Simulation summary

KLaRu2Se6 [#123] by WC -> DOS within ~0.2 eV of EF 1.119 states/eV per atom, near-EF spin polarization -5.74 %, largest atomic spin magnetic moment 0.549 Bohr magnetons
NbS6TaW, 2D sheet by LDA (remark: doubtful) -> workfunction 6.04 eV
AlGaIn2SSe3 [#156] by PET-MAD-S 1.6+D3(BJ) (machine-learned potential) -> V/N 26.1 Å^3/atom
HfN3Zr2 [#194] by WC (remark: doubtful: it includes the strain energy of another functional's geometry) -> total energy with respect to the P-6m2-ordered phase -0.135 meV per atom
CdCr4O9 [P4/n] by PBE+U -> V/N 12.5 Å^3/atom
In3LiPt2 [#160] by PBE -> DOS within ~0.2 eV of EF 0.427 states/eV per atom
cubic perovskite YAlO3 [Pm-3m], at 20 GPa by GW (G₀W₀@PBE) -> calculated E_gap 4.78 eV
HgSb2Si [#160], under an applied pressure of 4.5 GPa by PBE -> cell length a 4.370 Å, c-axis lattice parameter 21.42 Å, ρ 6.640 g/cm^3, ⟨dNN⟩ 2.605 Å, minimum distance from Sb to its nearest neighbors 2.521 Å, distance from antimony to the furthest atom in its first coordination sphere 2.763 Å
Al4InSb5 [#160] by r²SCAN -> cell length a 4.424 Å, c-axis lattice parameter 54.19 Å, ρ 4.509 g/cm^3, ⟨dNN⟩ 2.687 Å
As8Ge3K4Na4Si [#5], -3.6% biaxial strain in (001), no Poisson relaxation by PBE (remark: doubtful) -> harmonic mean of the directional hole effective masses 1.086 m_e
O2Ti [#227] by PBEsol -> calculated minimum direct band gap 3.229 eV; vs experimental value: O2Ti (anatase, I41/amd): smallest direct gap = 3.5 eV
GeN8Si5 [#6], -0.5% equibiaxial strain in (010) by PET-OMat-S (machine-learned potential) -> V/N 10.9 Å^3/atom
Al2GaGeMn2 [#99] by PBEsol -> DOS within ~0.2 eV of EF 0.322 states/eV per atom, near-EF spin polarization -5.80 %, largest atomic spin magnetic moment 2.031 Bohr magnetons
HfO6Pb2Zr [#123], under an applied pressure of 16 GPa by PBE -> V/N 13.3 Å^3/atom
InGaAs2 [P3m1] by PET-OMAD-S (machine-learned potential) (remark: without LO-TO splitting) -> highest Γ-point phonon frequency 245 cm^-1
Pt4GeSi3 [Pm], +0.5% uniaxial strain along [010] by PBE -> cell length a 5.702 Å, cell parameter along the b axis 3.667 Å, c-axis lattice parameter 6.037 Å, ρ 12.33 g/cm^3, ⟨dNN⟩ 2.446 Å, minimum distance from Pt to its nearest neighbors 2.417 Å
Cu4GaVO8 [I-4m2] by r²SCAN (remark: doubtful) -> formation energy -1.39 eV/atom
Hg2SSe [#115], uniaxial strain ∥ [001]: +1% by PBEsol -> V/N 27.3 Å^3/atom
Cd3SSeTe [P3m1], +3% biaxial strain in the (0001) plane by r²SCAN -> strain energy per atom 12.44 meV per atom, average in-plane normal stress (+ tensile, − compressive) 2.334 GPa
CN2Nb2Ta [#156], +1% equibiaxial strain in (0001) by MACE-MPA-0 (machine-learned potential) -> V/N 11.3 Å^3/atom
O2SnZn [#99] by PBE+D3(BJ) (remark: doubtful) -> effective mass of electrons 0.32 m_e
SrCa2F6 [P-3m1], -3.6% biaxial strain in the (0001) plane by HSE06@PBE -> calculated E_gap 9.45 eV
CsRbAgInCl6 [F-43m] by PBEsol -> formation energy -1.43 eV/atom
HfCoAl [Amm2] by PBE -> V/N 15.2 Å^3/atom